tetragonal niobium palladium telluride (Nb$_5$Pd$_5$Te$_2$) (No. 115)
functional: r²SCAN
average volume per atom: 19.8 A^3/atom

paracostibite (cobalt antimony sulfide)
functional: the study of doping limits (r2SCAN, against HSE06's band edges)
p-type Fermi-level pinning energy above the valence-band maximum: -0.42 eV
E$_C$ − E$_F$ at the n-type doping limit: -0.54 eV